Calculated properties

an O vacancy with added F near the interface of amorphous HfO2 on amorphous Al2O3 (1.9 Å into the amorphous HfO2 from interface 1) was studied in r2SCAN (remark: one site in one model; not checked against measurements), where its binding energy (positive if bound) relative to interstitial F 5.2 Å into the amorphous HfO2 (Fermi level at the CBM of amorphous HfO2) equals -0.86 eV.